Computed values

- NH2 on Ru(0001) with 5.9 preadsorbed Cl atoms per nm², 1.02 nm² cell: rev-vdW-DF2 net Bader charge on the adsorbate -0.28 e, work function change on adsorption -0.21 eV, highest harmonic wavenumber of the adsorbate 3413 cm-1